Calculated properties

RuAl (Pm-3m), uniaxial strain εzz, z ⊥ (110), εxx = εyy = εxy = 0 by r²SCAN (remark: not checked against measurements; run without spin, though a magnetic state lies lower at the highest stress; in r2SCAN an instability sets in before the peak) -> ideal strength in uniaxial strain (first peak of the true stress) 39.2 GPa, engineering tensile strain at the peak stress 24 %, ratio of the ideal strength to the longitudinal modulus 0.101
quartz (SiO2) (P3_221), N_{O} defect by G₀W₀@r²SCAN + r²SCAN relaxation energies (remark: the host's gap may be too narrow; not converged with the cell's size; not checked against measurements) -> transition level above valence band (0/-1) 4.91 eV